DFT results

We ran sX-LDA on a (110) slab of β-Ni₂P₂O₇ (14.9 Å thick film) (remark: not the ground state) and found that its ionisation energy is 8.75 eV.
We ran HSE06 on a (110) slab of SnAuLa [No. 216] (4.9 Å thick film) and found that its ionisation energy is 3.36 eV.
When a (010) slab of ordered In₀.₅Al₀.₅S [No. 46] (9.0 Å thick film) is calculated with r2SCAN, the ionisation energy is 5.78 eV.
We ran PBEsol on the (001) surface of FeSbSe [P21/c] (11.3 Å film) (remark: doubtful) and found that its ionisation energy is 4.64 eV.